DFT results

Mg2PbSnSe4 (Pmm2) / MACE-MPA-0 (machine-learned potential) / formation energy from the elements -0.8 eV/atom
C14H24Ge2 (C2/m) / rVV10 / formation energy from the elements -0.1 eV/atom
HfZr2In (P4/mmm) / DFT-r2SCAN / formation energy from the elements -0.3 eV/atom
In2Ga2PSb3 (R-3m) / optPBE-vdW / formation energy from the elements 0.0 eV/atom
Ba4Mg3Cd (P4/mmm) / r2SCAN+SOC / formation energy from the elements -0.1 eV/atom
Ge3Ga2Te6 (R-3m) / optB88-vdW (remark: doubtful: it includes the strain energy of another functional's geometry) / formation energy from the elements -0.1 eV/atom
SrWF6 (C2/m) / BLYP (remark: doubtful: it includes the strain energy of another functional's geometry) / formation energy from the elements -3.1 eV/atom
NbIrSi (P-62m) / OFR2 / formation energy from the elements -0.8 eV/atom
Zn2GeVP4 (I-4) / DFT-PBEsol / formation energy from the elements -0.1 eV/atom
CrCu3 (I4/mmm) / DFT-PBEsol (remark: not the ground state) / formation energy from the elements 0.3 eV/atom
Co2Ga2S5 (P63/mmc) / r2SCAN+rVV10 / formation energy from the elements -0.7 eV/atom
TaWIrNi5 (Amm2) / DFT-PBEsol / formation energy from the elements -0.3 eV/atom
NbMn8Fe3 (P3m1) / DFT-PBEsol (remark: doubtful) / formation energy from the elements 0.0 eV/atom
Ba2Al3GaSe8 (Pm) / DFT-r2SCAN / formation energy from the elements -1.5 eV/atom
Fe2LaO (Imma) / SOGGA11 (remark: doubtful: it includes the strain energy of another functional's geometry) / formation energy from the elements -0.6 eV/atom
Pb2Cd3SnS6 (P3m1) / DFT-HSE06 / formation energy from the elements -0.5 eV/atom
Zn5SeTe4 (I-4) / PBEsol+D3 / formation energy from the elements -0.3 eV/atom
MgPdRuGe2 (I-4m2) / MACE-MPA-0 (machine-learned potential) / formation energy from the elements -0.3 eV/atom
AgCuPdSn (Pmmm) / RPA@r2SCAN / formation energy from the elements -0.2 eV/atom
SrZn5P4 (P-3m1) / optB86b-vdW (remark: doubtful: it includes the strain energy of another functional's geometry) / formation energy from the elements -0.4 eV/atom
CdPb4S3Se2 (I4/mmm) / AM05 (remark: doubtful: it includes the strain energy of another functional's geometry) / formation energy from the elements -0.5 eV/atom
cubic Laves phase PuAl2 / DFT-r2SCAN (remark: not the ground state) / formation energy from the elements -0.5 eV/atom; vs experiment: formation enthalpy = -140 kJ/mol
MgSnO3 (P4mm) / DFT-PBEsol / formation energy from the elements -1.8 eV/atom
MgLa4Ag2Zn (R-3m) / DFT-PBEsol / formation energy from the elements -0.2 eV/atom
CsLiZnTe2 (I-4m2) / DFT-PBEsol / formation energy from the elements -0.9 eV/atom
CsZnP (P-6m2) / DFT-PBEsol / formation energy from the elements -0.4 eV/atom
ZrAl2N (Cmmm) / DFT-HSE06 (remark: doubtful: it includes the strain energy of another functional's geometry) / formation energy from the elements -0.6 eV/atom
La2TaPt4Si3 (P-4m2) / vdW-DF3-opt2 / formation energy from the elements -1.0 eV/atom
Ag2CdSnSe3Te (Ama2) / DFT-HSE06 (remark: doubtful: it includes the strain energy of another functional's geometry) / formation energy from the elements -0.3 eV/atom
Mn2Fe5Pt3 (P2/m) / DFT-PBEsol (remark: doubtful) / formation energy from the elements -0.1 eV/atom
CsRbAgP (P21/m) / DFT-HSE06 / formation energy from the elements -0.3 eV/atom
V3Co4Si (Pmmm) / DFT-PBEsol / formation energy from the elements -0.2 eV/atom